Computed values

Within rev-vdW-DF2, AlCl3 adsorbed on Al/Sc-terminated Al3Sc(111) precovered with 2.5 (MeCp) per nm² (2.03 nm² cell) (remark: the surface itself rearranges; the layer rearranges into a higher form than its reference, and a lower one may exist; an adsorbed state may be short-lived; it may split as it lands; may include a further rebuilding of the surface) is found to have a shortest bond from adsorbate Al to surface Al of 2.77 Å, a shortest bond from adsorbate Al to surface Sc of 3.03 Å, a shortest bond from adsorbate Cl to surface Sc of 2.64 Å and a longest Al-Cl bond length within the adsorbate of 2.27 Å.
AlH(CH3)2 adsorbed on Al-terminated Al3Ti(110) with 17.1 × 10¹⁴ atoms/cm² of predeposited Al (1.4 nm² cell) was studied in rev-vdW-DF2, where its shortest bond from adsorbate Al to surface Al equals 2.69 Å, its shortest bond from adsorbate H to surface Al equals 1.74 Å, its Al-C bond length within the adsorbate equals 1.97 Å and its Al-H bond length within the adsorbate equals 1.75 Å.